With r2SCAN+rVV10, we obtain for WCl5 adsorbed on a full inhibitor layer of bis(dimethylamino)dimethylsilane (bound by SiMe2(NMe2)2 → SiC4H12N* + C2H6N*; 1.1 per nm²) on clean TiN (100) facet (simulation cell cross-section 1.78 nm²) a closest Cl···Ti contact, Cl of the molecule to Ti of the surface of 2.54 angstrom, a precursor W height relative to the top of the undisturbed layer (highest heavy atom) of 1.2 angstrom and a sum of the Bader net atomic charges over the adsorbed molecule of -1.37 e.
Calculations on MoCl5 adsorbed on a full inhibitor layer of ethanol (bound by EtOH → C2H5O* + H*; 5.1 per nm²), less one molecule per cell, on bare C54-TiSi2(001) (1.57 nm² cell) with r2SCAN+rVV10 (remark: the slab has a lower form) yield a closest Cl···Ti contact, Cl of the molecule to Ti of the surface of 2.51 angstrom, a precursor Mo height relative to the top of the undisturbed layer (highest heavy atom) of 0.3 angstrom and a sum of the Bader net atomic charges over the adsorbed molecule of -0.82 e.